Calculated properties

Cs$_{2}$NdIO$_{6}$ (100) surface (space group Fm$\bar{3}$m, cubic) | r2SCAN+rVV10 | surface energy 0.9 J/m²
orthorhombic magnesium silicon nitride (100) surface | r2SCAN+rVV10 | surface energy 2.3 J/m²
Sn2SbAs3 (space group I4/mmm), (001) surface | r2SCAN+rVV10 | surface energy 0.5 J/m²
Er$_{3}$Fe$_{2}$C$_{3}$ (100) surface (space group Pnma, orthorhombic) | r2SCAN | surface energy 1.5 J/m²